Simulation summary

* CaGe2S4 (space group Pnma): DFT-r2SCAN average volume per atom 24.3 Å³/atom
* ThBi2 (space group P4/nmm): r2SCAN+rVV10 closest Bi–Bi contact distance 3.20 Å, shortest Th–Bi distance 3.29 Å
* CsRbAgBi (space group P2$_{1}$/m): DFT-r2SCAN r2SCAN band gap before spin-orbit correction 1.28 eV
* Ni$_{3}$Zn$_{2}$P (space group R-3m): DFT-r2SCAN average Bader volume per Ni atom 11.3 Å3, average Bader volume per Zn atom 11.7 Å3, average Bader volume per P atom 13.6 Å3